First-principles data

CaCu₈P₄ (I4/m, #87) was studied in r2SCAN meta-GGA, where its resistivity × MFP, worst axis equals 30.7 ×10⁻¹⁶ Ω m².
CsNpBr₄ (Cmcm, #63) was studied in r²SCAN+rVV10 shifted to the HSE06 gap, where its n_a(589 nm) equals 1.77, its refractive index along the b axis at 589 nm equals 1.79 and its refractive index along the c axis at 589 nm equals 1.79.
Li₃Mg₂PuO₆ (C2/m, #12) was studied in HSE06 hybrid DFT, where its calculated energy band gap equals 3.15 eV.
Within r2SCAN meta-GGA, CaBe2Ge2-type CeIr₂Si₂ is found to have a resistivity × MFP, worst axis of 150 ×10⁻¹⁶ Ω m².
Zr₂NbAl (Cmcm, #63) was studied in r2SCAN meta-GGA, where its imaginary part of the interband dielectric function at 3 eV equals 20 and its imaginary part of the interband dielectric function at 5 eV equals 8.3.
Within r2SCAN meta-GGA, NaBa₃IrO₆ (R3̄c, #167) is found to have an absolute value of the nuclear quadrupole coupling constant of barium of 78.2 MHz, a highest NQR transition frequency for Ba of 42.5 MHz, an oxygen electric field gradient (V_zz) of 9.13 ×10²¹ V/m², a η_Q(O) of 0.44, an absolute value of the nuclear quadrupole coupling constant of oxygen of 5.65 MHz and a highest NQR transition frequency for O of 1.64 MHz.
Within r2SCAN meta-GGA, Ti₄CoC₂ (Cmcm, #63) is found to have a cobalt electric field gradient (V_zz) of -7.79 ×10²¹ V/m², a η_Q(Co) of 0.45, an absolute value of the nuclear quadrupole coupling constant of cobalt of 79.1 MHz, a highest NQR transition frequency for Co of 16.6 MHz, a carbon electric field gradient (V_zz) of -0.27 ×10²¹ V/m² and a η_Q(C) of 0.77.
GeF₃ (P4₂/mcm, #132) was studied in HSE06 hybrid DFT, where its calculated minimum vertical gap between the valence and conduction bands equals 5.42 eV and its calculated fundamental gap including spin–orbit effects equals 5.41 eV.
BaLa₂ZnS₅ (I4/mcm, #140) was studied in r2SCAN meta-GGA, where its elastic stiffness C11 equals 102 GPa, its elastic stiffness C12 equals 44.4 GPa, its elastic stiffness C13 equals 39.8 GPa, its elastic stiffness C33 equals 114 GPa, its elastic stiffness C44 equals 36.3 GPa and its elastic stiffness C66 equals 38.3 GPa.
SrNiAs₂ (Cmcm, #63) was studied in r2SCAN meta-GGA, where its elastic stiffness C44 equals 22.9 GPa, its elastic stiffness C55 equals 28.4 GPa and its elastic stiffness C66 equals 50.9 GPa.
Li₂SrZrO₄ (I4̄2m, #121) was studied in r2SCAN meta-GGA, where its convex hull distance ΔE_hull equals 76 meV/atom, its atomisation energy per atom equals 5.66 eV per atom and its ρ_calc equals 4.20 g/cm^3.
HgGa2O4 (Fd-3m) was studied in r2SCAN meta-GGA, where its electron effective mass m* equals 0.17 m_0.
Within r2SCAN meta-GGA, Sr3IrZn3 (C2/m) is found to have a heat of formation of -0.29 eV per atom.
Within r2SCAN meta-GGA, Zr₂Ti₃Ir (P6₃/mmc, #194) is found to have a zirconium electric field gradient (V_zz) of 6.58 ×10²¹ V/m², a η_Q(Zr) of 0.00, an absolute value of the nuclear quadrupole coupling constant of zirconium of 28.0 MHz, a highest NQR transition frequency for Zr of 8.41 MHz, a titanium electric field gradient (V_zz) of -1.48 ×10²¹ V/m² and a η_Q(Ti) of 0.27.
Within r2SCAN meta-GGA, Nb4MoRu3 (Pmmm) is found to have a closest Nb–Ru contact distance of 2.69 Å and a closest Nb–Mo contact distance of 2.72 Å.
Within r²SCAN + SOC, SrBeHf₂N₄ (Cmcm, #63) is found to have a valence-band spin-splitting energy of 0.00 meV, a linear-in-k valence-band spin-splitting parameter of 0.00 eV Å, an energy separation of the spin-split conduction bands of 0.00 meV and a linear spin-splitting coefficient of the conduction band of 0.00 eV Å.